Q: What does PBEsol give for Be$_{2}$SeTe (I-42d)?
A: The lowest optical phonon frequency at Γ (imaginary shown as negative) is 109.8 1/cm, the relative permittivity ε$_{r}$ (electronic contribution, averaged over directions) is 6.953, the directionally averaged long-wavelength refractive index is 2.637 and the double refraction (n$_{e}$ − n$_{o}$) is 0.004.

Q: What does AM05 give for Li$_{3}$TaO$_{4}$ (I-42m)?
A: The lowest optical phonon frequency at Γ (imaginary shown as negative) is 240.7 1/cm.